Calculated properties

bare (110) face of InP, surface In atom (bonded to 3 P, and to O of the adsorbate; 0.5 Å below the adsorbate-free surface's top heavy atom) beside intact adsorbed MeOH, surface coverage 0.68 nm⁻² by r2SCAN on r2SCAN+rVV10 geometries -> ground-state Bader charge of In 1.01 e, net Bader charge of the core-ionized indium atom, core-hole charge included 1.18 e